Crystal & System & Functional & Remark & IAO atomic charge of nitrogen in the electronic ground state [e] \\
\hline
amorphous Al$_2$O$_3$ on an amorphous InGaZn$_4$O$_7$ substrate & added N atom (bonded to 1 O at 1.31 Å, 1 Ga at 1.93 Å and 1 Zn at 1.97 Å; 0.6 Å into the amorphous InGaZn4O7 from the interface) at an O vacancy with added N (charge +2; spin moment 1 μB; 0.6 Å into the amorphous InGaZn4O7 from the interface) in a stack & HSE06 & one small model of the interface; includes a wider rearrangement of the stack & -0.43 \\
Al$_2$O$_3$/Al$_{0.25}$Ga$_{0.75}$N(0001) interface & N atom (bonded to 1 Al at 1.90 Å and 3 Ga at 1.96 to 1.97 Å; 3.5 Å from the defect's centre; 3.5 Å into the Al0.25Ga0.75N from the interface at the N face (000-1) of Al0.25Ga0.75N) at an N dangling bond (backed by three Ga) with S in place of the N (charge 0; 0.5 Å into the Al0.25Ga0.75N from the interface at the N face (000-1) of Al0.25Ga0.75N) in a stack & HSE06 & one small model of the interface; the glass has partly ordered & -0.90 \\
Si$_3$N$_4$/Si(001) interface & N atom (bonded to 3 Si at 1.65 to 1.78 Å; 2.8 Å from the defect's centre; 3.7 Å into the amorphous Si3N4 from the other interface) at an N vacancy (charge +1; 4.3 Å into the amorphous Si3N4 from the interface) in a stack & HSE06 & one small model of the interface & -1.07 \\